{"formula": "InGa₂Al₂Sb₅", "sg": "#8", "xc": "optPBE-vdW", "theoretical smallest direct gap [eV]": 0.370}